First-principles data

Q: What does HSE06 give for Sr<sub>2</sub>CaONF in Pnma, no. 62?
A: The formation enthalpy is -2.19 eV per atom.

Task: estimate the r2SCAN result for Sr<sub>10</sub>Ce<sub>2</sub>Cu<sub>3</sub>O<sub>6</sub>N<sub>6</sub> in Immm, no. 71.
Answer: formation enthalpy -1.81 eV per atom

Q: What does r2SCAN give for Sc<sub>2</sub>VC<sub>2</sub> in P-3m1, no. 164?
A: The formation enthalpy is -0.56 eV per atom.

Q: What does r2SCAN give for Sc2BAs3O12 in P63/m?
A: The formation enthalpy is -2.24 eV per atom.

Task: estimate the r2SCAN result for TmPt<sub>4</sub>In in F-43m, no. 216.
Answer: formation enthalpy -0.87 eV per atom

Q: What does r2SCAN give for Th3SbN3 in P42/mnm?
A: The formation enthalpy is -1.79 eV per atom.

Task: estimate the r2SCAN result for CaLaLuHfO<sub>6</sub> in Pc, no. 7.
Answer: formation enthalpy -3.71 eV per atom

Experimentally, GaAsO4 (P3121) has a formation enthalpy of -240.6 kcal/mol (298 K).
Q: What does r²SCAN+rVV10 give for gallium arsenate in Cmcm, no. 63?
A: The formation enthalpy is -1.69 eV per atom.

Q: What does r2SCAN give for Nb<sub>3</sub>Ag in Pm-3n, no. 223?
A: The formation enthalpy is 0.20 eV per atom.

Task: estimate the BEEF-vdW result for wurtzite-derived beryllium silicon nitride.
Answer: formation enthalpy -1.17 eV per atom

Task: estimate the r²SCAN+rVV10 result for RbLa<sub>4</sub>InTe<sub>4</sub> in P2/m, no. 10.
Answer: formation enthalpy -1.52 eV per atom

Q: What does HSE06 give for Na<sub>23</sub>AgSi<sub>12</sub>O<sub>36</sub> in P1, no. 1?
A: The formation enthalpy is -2.39 eV per atom.

Q: What does r2SCAN give for Ru<sub>3</sub>AlGe<sub>2</sub> in Cmmm, no. 65?
A: The formation enthalpy is -0.43 eV per atom.

Task: estimate the r²SCAN+U result for Lu2Co(SO4)2(TeO3)2 in P-1.
Answer: formation enthalpy -2.12 eV per atom

Q: What does r2SCAN give for W<sub>2</sub>NiRu in I4/mmm, no. 139?
A: The formation enthalpy is 0.04 eV per atom.

Q: What does r2SCAN give for BaTa2O6 in P-31m?
A: The formation enthalpy is -3.27 eV per atom.